## α-cristobalite SiO$_{2}$(101) with a single-silanol density of 4.9 nm⁻², band of the bend of OH bonded to Hf and Si (one mode per cell) at the reacting site after the step In-O-H* + HfCl4 → In-O-HfCl3* + HCl (earlier: InMe3 binds at O-H and loses Me as CH4, then H2O replaces the grafted group's Me with OH, releasing CH4 (twice)), cell covering 1.6 square nanometres
r²SCAN+rVV10 results
remark: such values missed their lab check in r2SCAN+rVV10; the product may have lower forms
harmonic frequency: 1160 cm^-1
harmonic freq. (deuterated, H → D): 895 cm^-1

## amorphous In-Ga-Zn oxide (In:Ga:Zn = 5:1:6), In atom (bonded to 5 O; 3.28 Å from the defect) at interstitial H (charge -1; as H on metal; nearest metals Zn at 1.6 Å, In at 2.0 Å, In at 3.3 Å, In at 3.3 Å and Zn at 3.4 Å)
LAK on r²SCAN geometries results
remark: such values missed their lab check, which had only other elements; a learned potential made the glass; usually not the lowest form at this charge; the sign means little, as η is near 1
¹¹⁵In NMR quadrupolar coupling parameter C_Q: -234 MHz

## ZnF$_{2}$(110) slab, ligand transfer F* + Hacac → acac* + HF, which hands acac to a top Zn atom (originally bonded to 5 F), simulation cell with a 1.65 nm² cross-section parallel to the surface
ωB97M-V//r²SCAN+rVV10 results
remark: not checked against measurements; the product has a lower form
ΔE$_{r}$ from isolated reactants to desorbed products: 0.00 eV
desorption energy of the product molecule: 0.82 eV

## diamond cubic Si [Fd-3m], Li$_\text{i}$–Au$_\text{Si}$ center, defect charge +1, electron spin 3/2, point symmetry close to C_3v
DD-PBE0 on HSE06 geometries results
remark: the ground state is unsure
total spin-up minus spin-down population of the Au atoms: 0.42 electrons
total spin-up minus spin-down population of the Li atoms: 0.07 electrons
total spin-up minus spin-down population of the Si atoms: 2.51 electrons